Na₄BaGe₂Si₁₀B₂O₃₀ (P1̄)
functional: r2SCAN meta-GGA
V/N: 12 Å³/atom

V5Cr (Cmmm)
functional: r2SCAN meta-GGA
V/N: 13 Å³/atom